First-principles data

When monoclinic CsRb3RhO4 (No. 8) is calculated with r²SCAN (remark: doubtful), the average electron effective mass is 4.80 mₑ.

We ran rev-vdW-DF2 on Hf3Zr2S6Se4 (Cm) (remark: doubtful) and found that its average electron effective mass is 0.54 mₑ.

When tetragonal B4CO4 (No. 82) is calculated with LDA, the average electron effective mass is 0.55 mₑ.

When monoclinic Ti4N4SO (No. 8) is calculated with LDA, the average electron effective mass is 1.05 mₑ.